Computed values

Q: What does HISS give for GdPt₃Ge (space group No. 99)?
A: The volume per atom is 18.6 Å³/atom.

Q: What does r2SCAN give for MnFeCo₃Ni₃ (space group No. 66) (-1% biaxial strain in the (001) plane)?
A: The volume per atom is 11.1 Å³/atom.

Q: What does HSE06 give for KRhSe₂ (space group No. 166) (-2% uniaxial strain along [0001])?
A: The volume per atom is 22.5 Å³/atom.

Task: estimate the PBEsol result for AgAlGeS₄ (space group No. 82) (-2% uniaxial strain along [001]).
Answer: volume per atom 21.9 Å³/atom

Q: What does MACE-MPA-0 (machine-learned potential) give for MnFe (space group P-6m2) (P-6m2 order with 64% unlike pairs)?
A: The volume per atom is 11.1 Å³/atom.

Task: estimate the PBEsol result for AgSmS₂ (space group No. 166).
Answer: volume per atom 20.5 Å³/atom

Task: estimate the r2SCAN result for Ba₂Pd₆GeAs (space group No. 166).
Answer: volume per atom 21.8 Å³/atom

Q: What does r2SCAN give for TaNbSe₅ (space group No. 6)?
A: The volume per atom is 28.4 Å³/atom.